Calculated properties

| Crystal | Symmetry | System | Functional | Remark | Result |
|---|---|---|---|---|---|
| SrZnAsF | - | (100)-oriented film, approx. thickness 8 Å, P instead of the outermost As | DFT (PBEsol) | - | electron affinity (EA) 2.49 eV |
| L21 TiCu₂Al | - | copper-site chromium (Cr_Cu), site fraction 1/16 | SOGGA | - | substitutional energy 0.66 eV |
| SrPbTa2O7 | C2 | - | DFT (PBEsol) | - | effective mass of electrons 0.96 m₀ |
| tetragonal LaFeSn₃ | I4mm, no. 107 | - | PET-OMat-S (machine-learned potential) | - | lowest optical phonon frequency at Γ (imaginary shown as negative) 72.29 cm^-1 |
| Hf8Al | I4/mmm | - | DFT-LDA | - | density of states N(E) averaged over approximately E_F ± 0.2 eV 0.957 states/eV per atom |
| monoclinic Nb₂Mo₂S₃Se₅ | Cm, no. 8 | selenium-site arsenic (As_Se) (site 1 of 5), site fraction 1/15 | HSE06+D3(BJ) | doubtful: it includes the strain energy of another functional's geometry | substitutional energy 1.75 eV |
| NiAs-type CoS(101̄0) slab | P6₃/mmc, no. 194 | thickness t = 5.7 Å | DFT (PBEsol) | - | density of states N(E) averaged over approximately E_F ± 0.2 eV 0.972 states/eV per atom |
| monoclinic AgGaOS(001) slab | P2₁/c, no. 14 | thickness t = 11.6 Å | HISS | - | theoretical E_g 3.15 eV |
| tetragonal Ca₅In | P4/mmm, no. 123 | indium-site magnesium (Mg_In), site fraction 1/4 | mBEEF | doubtful: it includes the strain energy of another functional's geometry | substitutional energy 0.98 eV |
| monoclinic Sc₆N₅ | C2/m, no. 12 | - | r2SCAN meta-GGA | - | shortest interatomic distance 2.159 angstrom |
| rhombohedral InAl₃P₂Sb₂ | R3m, no. 160 | antimony-site bismuth (Bi_Sb) (next to 4 Al), site fraction 1/8 | HSE12s | - | theoretical largest energy gap near the Fermi level 1.019 eV; theoretical energy of the lowest unoccupied state relative to the highest occupied state 1.019 eV |
| hexagonal ZrCu₅ | P6/mmm, no. 191 | zirconium-site hafnium (Hf_Zr), site fraction 1/6 | optB88-vdW | - | density of states N(E) averaged over approximately E_F ± 0.4 eV 0.693 states/eV per atom |